Simulation summary

Compound & Case & Functional & Remark & Isotropic ²⁷Al hyperfine coupling a [MHz] & Axial ²⁷Al hyperfine coupling b (A∥ = a + 2b) [MHz] \\
\hline
alpha-alumina & F substituting for O, charge 0, spin 1/2, about C2 symmetry, nucleus: Al with 6 O at 1.82 to 1.99 Å, 2.76 Å from the atom with the most spin, mean of 2 alike & hybrid DFT (HSE06) & this charge is never the stable one; the isotropic part lacks core polarization & 36.9 & 1.41 \\